formula & case & method & result \\
\hline
rocksalt AlN co-doped with 2.08% Hf on the cation sublattice and 2.08% C on the anion sublattice & fully relaxed Al₄₇HfCN₄₇ supercell, one special quasi-random structure & r2SCAN+rVV10 & Q_Bader(Al), mean 2.54 e; Q_Bader(Hf), mean 2.34 e; Q_Bader(N), mean -2.53 e; Q_Bader(C), mean -2.94 e \\
zinc blende AlN with Mg on 25% of the cation sites and W on 8.33% of the cation sites & stress-free, one quasi-random Al32Mg12W4N48 cell & r2SCAN+rVV10 & Q_Bader(Al), mean 2.49 e; Q_Bader(Mg), mean 1.69 e; Q_Bader(W), mean 2.48 e; Q_Bader(N), mean -2.29 e \\
zinc and germanium co-doped AlN, rocksalt phase, at 25% and 25% of the cation sites, respectively & fully relaxed Al₂₄Zn₁₂Ge₁₂N₄₈ supercell, one special quasi-random structure & r2SCAN+rVV10 & Q_Bader(Al), mean 2.53 e; Q_Bader(Ge), mean 2.15 e; Q_Bader(Zn), mean 1.22 e; Q_Bader(N), mean -2.11 e \\
wurtzite Al₀.₆₇Sc₀.₃₃N co-doped with Hf on 8.33% of cation sites and C on 8.33% of anion sites & fully relaxed Al₂₈Sc₁₆Hf₄C₄N₄₄ supercell, one special quasi-random structure & r2SCAN+rVV10 & Q_Bader(Al), mean 2.48 e; Q_Bader(Sc), mean 1.88 e; Q_Bader(Hf), mean 2.25 e; Q_Bader(N), mean -2.23 e; Q_Bader(C), mean -2.65 e \\